| Compound | Functional | Remark | Δ_rE for separately adsorbed species [eV] |
|---|---|---|---|
| surface reaction cyclo[C(CH2CH3)(SiCl3)CHCHCHCH]* → cyclo[C(CH2CH3)(SiCl2)CHCHCHCH]* + Cl* over the Si-terminated (111) plane of NiSi2 | rev-vdW-DF2 | not checked against measurements | -0.91 |
| Pt–CH3 bond cleavage in adsorbed Pt(CH3) to give adsorbed fragments on Si-terminated PtSi(011) (lattice constants b < a < c) | RPBE//rev-vdW-DF2 | this method puts whole depositions too far uphill | -0.22 |